DFT results

Formula	Space group	observed	Functional	Enthalpy of formation [eV atom⁻¹]
cubic perovskite cesium magnesium fluoride	-	-	HSE	-3.28
RbKCu2F6	P4/m	-	HSE	-2.31
rhombohedral Bi2Si3O9	R3	-	GGA-PBE	-2.17
tetragonal SrAuSi3	I4mm	-	GGA-PBE	-0.37
orthorhombic GdNi3IrB	C222	-	r²SCAN	-0.52
rhombohedral BaMo6Se6S2	R-3	-	GGA-PBE	-0.81
orthorhombic BaCuScS3	Cmcm	-	HSEsol	-1.90
SiH3I	P21/c	-	r²SCAN+D3	-0.13
tetragonal Ba2CrWO6	I4/mmm	-	r²SCAN+U	-2.73
tetragonal PtThBr	P4/nmm	-	r²SCAN+rVV10	-1.38
rhombohedral Na2GeB3	R-3m	-	r²SCAN	-0.09
Lu2CrO6	Ccce	-	r²SCAN	-2.95
tetragonal Ca9Si3Sb2	I-4m2	-	r²SCAN	-0.72
orthorhombic Eu2NiRh	Amm2	-	r²SCAN	-0.27
WMoO6	P21/c	-	r²SCAN	-2.19
PbF4	I41/a	PbF4 (I4/mmm): formation enthalpy = -225.1 kcal/mol, or -1.952 eV/atom (single crystal, 298 K)	GGA-PBE	-1.83
hexagonal Cs2TiSn3O9	P6_3/m	-	r²SCANh	-1.99
hexagonal Co8Ni3Cu3	P-6m2	-	r²SCAN	0.02
As2O3	P1	As2O3 (phase not stated): formation enthalpy = -157 kcal/mol, or -1.362 eV/atom (298 K)	r²SCAN+D4	-1.26
BaAgTiRuO6	Pmm2	-	r²SCAN	-2.05
NaMg2MnTe4	Pmn21	-	GGA-PBE	-0.57
LaI3	Cmcm	formation enthalpy = -700 kJ/mol, or -1.81 eV/atom (orthorhombic)	GGA-PBEsol	-1.54
triclinic Mg3Fe9Cr4O24	P1	-	r²SCAN	-1.98
Sc2NiIr5B	I4mm	-	r²SCAN	-0.77
KMg(OH)3	R3	-	r²SCAN+rVV10	-1.71
monoclinic SrPa2O6	C2/c	-	HSE	-3.71
C5H4OS2	P21	-	r²SCAN+D4	-0.03
orthorhombic CuHgTeI	Pmma	-	r²SCAN+rVV10	-0.18
CsLiHfSe2S	Cmcm	-	r²SCAN	-1.63
hexagonal BaThCl6	P-6	-	r²SCAN+rVV10	-2.75
orthorhombic CuHgSeBr	Pmma	-	r²SCAN+D4	-0.34
rhombohedral BaHAt	R-3m	-	r²SCAN+rVV10	-1.13